Simulation summary

| Crystal | Symmetry | Functional | Result |
|---|---|---|---|
| monoclinic FeSeO₄·H₂O | No. 15 | HSE06 | maximum absolute local magnetic moment on Fe (atomic-sphere integration) 3.47 μB |
| V6MoRu | Amm2 | r2SCAN | width of the energy range where the principal components of Re ε differ in sign 0.00 eV; average imaginary part of the interband relative permittivity (800–2500 nm) 52 |
| tetragonal Ni₄Y₂GeSi₃ | No. 115 | r2SCAN | shear modulus G 70.9 GPa; Young's modulus 183 GPa; Poisson's ratio (μ) 0.29; ρ_calc 6.33 g/cm³; bulk modulus under hydrostatic loading 146 GPa; Ranganathan–Ostoja-Starzewski anisotropy index 0.40 |
| orthorhombic IrRhPdS₄ | No. 74 | r2SCAN | zz component of the Rh electric-field-gradient tensor in its principal axis system -3.76 ×10²¹ V/m²; ηQ(Rh) 0.08 |
| trigonal InGe₂SbTe₅ | No. 156 | r²SCAN+rVV10 | zz component of the In electric-field-gradient tensor in its principal axis system 2.43 ×10²¹ V/m²; ηQ(In) 0.00; absolute value of the nuclear quadrupole coupling constant of indium 45.4 MHz; highest-frequency In NQR line 7.57 MHz; zz component of the Sb electric-field-gradient tensor in its principal axis system 2.25 ×10²¹ V/m²; ηQ(Sb) 0.00 |
| tetragonal ZnRu₄Nb₃ | No. 139 | r2SCAN | average Bader volume per Nb atom 12.8 Å³; average Bader volume per Ru atom 17.8 Å³; average Bader volume per Zn atom 11.4 Å³ |
| triclinic C₁₉H₂₀INO₃ | No. 1 | r²SCAN+rVV10 shifted to the HSE06 gap | long-wavelength refractive index 2.06; ion-clamped dielectric constant 4.23; birefringence Δn at long wavelengths 0.946; birefringence Δn at 589 nm 1.884; direct absorption edge (α = 1 μm⁻¹) 2.01 eV; theoretical E_onset − Eg 0.00 eV |
| trigonal SrGeWO₆ | No. 149 | r2SCAN | E(VB) − E(VB−1) 0.00 eV |